First-principles data

We ran r2SCAN on a neutral Ca vacancy in CaYPt2 (space group P4/mmm) (32-atom cell) and found that its mean radial shift ⟨Δr⟩ of the defect's first neighbours (negative if inward) is -0.020 Å and its maximum host-atom displacement is 0.197 Å.

We ran r2SCAN on a neutral Cl vacancy (next to 2 Cl) in Rb2AgCl7 (space group C2/m) (40-atom cell) and found that its mean radial shift ⟨Δr⟩ of the defect's first neighbours (negative if inward) is -0.263 Å and its maximum host-atom displacement is 0.415 Å.

When a neutral S-on-Bi antisite in ScTl2BiS4 (space group P2/m) (32-atom cell) is calculated with r2SCAN, the mean radial shift ⟨Δr⟩ of the defect's first neighbours (negative if inward) is -0.029 Å and the maximum host-atom displacement is 0.343 Å.

When neutral Hg_S (site 5 of 6) in ZnHgCd4S6 (space group P3m1) (supercell size: 36 atoms) is calculated with r2SCAN, the mean radial shift ⟨Δr⟩ of the defect's first neighbours (negative if inward) is 0.233 Å and the maximum host-atom displacement is 0.443 Å.

When neutral V_O in BaH4O2Br2 (space group C2/c) (supercell size: 36 atoms) is calculated with HSE06, the mean radial shift ⟨Δr⟩ of the defect's first neighbours (negative if inward) is -0.490 Å and the maximum host-atom displacement is 0.544 Å.

When a neutral Tl-on-Te antisite (next to 3 Ti) in TlCuTiTe3 (space group P-1) (36-atom cell) is calculated with r2SCAN, the mean radial shift ⟨Δr⟩ of the defect's first neighbours (negative if inward) is 0.263 Å and the maximum host-atom displacement is 0.310 Å.

We ran r2SCAN on neutral Pt_Ag (next to 5 Ag and 7 Pt) in Ag5Pt7 (space group Pmm2) (supercell size: 36 atoms) and found that its mean radial shift ⟨Δr⟩ of the defect's first neighbours (negative if inward) is -0.014 Å and its maximum host-atom displacement is 0.052 Å.

We ran r2SCAN on neutral Zn_Ti (site 2 of 4) in In2ZnTi9 (space group P4/mmm) (supercell size: 24 atoms) and found that its mean radial shift ⟨Δr⟩ of the defect's first neighbours (negative if inward) is -0.008 Å and its maximum host-atom displacement is 0.042 Å.

We ran r2SCAN on neutral Ge_Co (next to 1 Co, 6 Ge and 4 Ni) in Ni2Co5Ge4 (space group P3m1) (supercell size: 33 atoms) and found that its mean radial shift ⟨Δr⟩ of the defect's first neighbours (negative if inward) is 0.086 Å and its maximum host-atom displacement is 0.308 Å.

When neutral V_In in In3AgPdIrY3 (space group P3) (supercell size: 27 atoms) is calculated with r2SCAN, the mean radial shift ⟨Δr⟩ of the defect's first neighbours (negative if inward) is -0.640 Å and the maximum host-atom displacement is 2.459 Å.

We ran r2SCAN on neutral V_Pd (site 3 of 3) in Pd4Lu3 (space group R-3) (supercell size: 28 atoms) and found that its mean radial shift ⟨Δr⟩ of the defect's first neighbours (negative if inward) is -0.009 Å and its maximum host-atom displacement is 0.180 Å.

We ran r2SCAN on neutral V_Y in Co17Y2 (space group R-3m) (supercell size: 38 atoms) and found that its mean radial shift ⟨Δr⟩ of the defect's first neighbours (negative if inward) is -0.025 Å and its maximum host-atom displacement is 0.069 Å.

We ran r2SCAN+D3(BJ) on neutral V_Cl (site 1 of 2) in LaHCl2 (space group R3m) (supercell size: 28 atoms) and found that its mean radial shift ⟨Δr⟩ of the defect's first neighbours (negative if inward) is -0.028 Å and its maximum host-atom displacement is 0.091 Å.

We ran r2SCAN on neutral Sn_Te in SnZnAg2S2Te2 (space group Fmm2) (supercell size: 32 atoms) and found that its mean radial shift ⟨Δr⟩ of the defect's first neighbours (negative if inward) is -0.080 Å and its maximum host-atom displacement is 0.644 Å.

When neutral V_Ge (4-fold site) in AlCu4Sr2Ge3 (space group P-4m2) (supercell size: 30 atoms) is calculated with r2SCAN, the mean radial shift ⟨Δr⟩ of the defect's first neighbours (negative if inward) is 0.072 Å and the maximum host-atom displacement is 0.115 Å.

We ran r2SCAN on neutral V_Ga (next to 4 As) in Ga2InN2As (space group P3m1) (supercell size: 48 atoms) and found that its mean radial shift ⟨Δr⟩ of the defect's first neighbours (negative if inward) is -0.316 Å and its maximum host-atom displacement is 0.377 Å.